| Formula | Case | Functional | Remark | Result |
|---|---|---|---|---|
| the reaction MoHO2F* + H* → MoO2F* + H2* on Mo(110) | - | RPBE//rev-vdW-DF2 | this method puts whole depositions too far uphill | reaction energy with each species adsorbed separately 0.75 eV |
| reaction dmbd* + O* → CH3C(CH)C(CH2)CH3* + OH* on Ru(10-11) | dmbd: 2,3-dimethylbutadiene | rev-vdW-DF2 | not checked against measurements | reaction energy with each species adsorbed separately 0.15 eV |
| methylated amorphous SiO2 (a model of SiOCH), with 2.8 Si-CH3 and 1.4 OH per nm² | reaction O-H* + MoO2Cl2 → O-MoO2Cl* + HCl at a full inhibitor layer of butylphosphonic acid (bound by BuPO3H2 + OH* → PC4H10O3* + H2O; 0.7 per nm²), 1.45 nm² cell | HSE06-D3(BJ)//r2SCAN+rVV10 | not checked against measurements; one patch of a glass that a learned potential made; the slab may have a lower form | reaction energy to the adsorbed products, relative to the separated reactants 0.05 eV |
| H-transfer step from adsorbed CH$_{3}$NC(CH$_{3}$)N to the Cu(111) surface, CH$_{3}$NC(CH$_{3}$)N* → CH$_{3}$C(N)NCH$_{2}$* + H* | - | optB88-vdW//rev-vdW-DF2 | not checked against measurements | reaction energy with each species adsorbed separately 0.82 eV |
| reaction Al(CH3CH(CH2)CH3)(Cp)* → Al(CH3CH(CH2)CH3)* + (Cp)* on Al-terminated RuAl(100) | - | rev-vdW-DF2 | this method puts whole depositions too far uphill | reaction energy with each species adsorbed separately 0.39 eV |
| splitting of chemisorbed SiHI into adsorbed SiH and an iodine adatom on Si-terminated NbSi$_{2}$(10$\bar{1}$2) | - | r2SCAN+rVV10//rev-vdW-DF2 | not checked against measurements | reaction energy with each species adsorbed separately -0.80 eV |
| Ti(NH$_{2}$)Cl$_{2}$(ads) → Ti(NH$_{2}$)Cl(ads) + Cl(ads) on TiN(100) with mixed N/Ti termination | - | r2SCAN+rVV10//rev-vdW-DF2 | this method puts whole depositions too far uphill | reaction energy with each species adsorbed separately 0.55 eV |
| fluorinated monoclinic HfO2(-111), with 18.3 F per nm² | etch step *HfF4 + *O + HF(g) + H2O(g) → *HfF4-F + *O-H + H2O(g) (HF splitting its H-F bond over HfF4 and O, with H2O as the proton's relay), at a site where one Hf atom starts bonded to O at 1.96, O at 1.98, O at 2.22, F at 2.01, F at 2.05, F at 2.14, F at 2.34 Å, 1.31 nm² cell | HSE06-D3(BJ)//r2SCAN+rVV10 | not checked against measurements; other bonds change too; the surface is metastable, as it has a lower form | reaction energy from the separated reactants to the separated products 0.62 eV; lowest reaction energy found among the sites, separated reactants to separated products 0.03 eV |
| elementary step CHCHCHCCHCHO* + O* → CHCHCHCCHCO* + OH* on Ir(111) | - | optB88-vdW//rev-vdW-DF2 | not checked against measurements | reaction energy with each species adsorbed separately -0.16 eV |
| H-transfer step from adsorbed CHOH to the Rh(211) surface, CHOH* → COH* + H* | - | RPBE//rev-vdW-DF2 | not checked against measurements | reaction energy with each species adsorbed separately -0.33 eV |
| (110)-oriented silicon terminated with one hydrogen per topmost surface atom | reaction Si-H* + MoO2Cl2 → Si-MoO2Cl* + HCl, 1.25 nm² cell | r2SCAN+rVV10 | not checked against measurements; the product isn't quite the equation's | reaction energy from the separated reactants to the separated products 0.80 eV |
| the reaction O2* → 2 O* on Ni/Si-terminated NiSi(111) | - | r2SCAN+rVV10//rev-vdW-DF2 | not checked against measurements | reaction energy with each species adsorbed separately -4.63 eV |
| CH$_{3}$CC* → CH$_{2}$CC* + H* on the Al-terminated θ-CuAl$_{2}$(001) surface | - | r2SCAN+rVV10//rev-vdW-DF2 | not checked against measurements; the surface itself rearranges | reaction energy with each species adsorbed separately 0.10 eV |